First-principles data

crystal, symmetry, system, method, remark, result
ordered Hf0.5Zr0.5O2, #7, "N_i defect, total magnetization (μB): 0 for q = +3, 1 for q = +2, metastable minimum for q = +2", DD-r²SCAN, such values missed their lab check, "reorganization energy in charge state +3, from the optimized geometry of charge state +2 1.97 eV; reorganization energy in charge state +2, from the optimized geometry of charge state +3 4.02 eV"
wurtzite AlN, P63mc, "Os on Al's site, net spin 2 μB at charge -1 and 3 μB at charge -2", HISS, from an extrapolated curve; such values missed their lab check, "reorganization energy in charge state -1, from the optimized geometry of charge state -2 1.22 eV; mean number of phonons emitted (Huang–Rhys factor) on relaxing in charge state -1 from the charge -2 geometry 82"
InGaZnO4, P2/m, "interstitial O next to interstitial O, with its cations ordered, net spin 0 μB at charge +2 and 1 μB at charge +1, in a metastable form at charge +2", DFT (r2SCAN), a lower electronic state was found; one charge is never the lowest (negative U); the pair isn't bound at some charges; one charge would lose its carrier to a band; such values missed their lab check, "reorganization energy in charge state +2, from the optimized geometry of charge state +1 0.29 eV; mean number of phonons emitted (Huang–Rhys factor) on relaxing in charge state +2 from the charge +1 geometry 5.3; effective phonon energy at charge +2, +2/+1 configuration coordinate 15 meV; reorganization energy in charge state +1, from the optimized geometry of charge state +2 0.31 eV; mean number of phonons emitted (Huang–Rhys factor) on relaxing in charge state +1 from the charge +2 geometry 5.9; effective phonon energy at charge +1, +2/+1 configuration coordinate 20 meV"
rutile TiO2, P42/mnm, "Pt on Ti's site, net spin 0 μB at charge 0 and 1 μB at charge -1", hybrid DFT (HSE06), depends on the cell's size; from an extrapolated curve; such values missed their lab check, "reorganization energy in charge state -1, from the optimized geometry of charge state 0 0.60 eV; mean number of phonons emitted (Huang–Rhys factor) on relaxing in charge state -1 from the charge 0 geometry 16"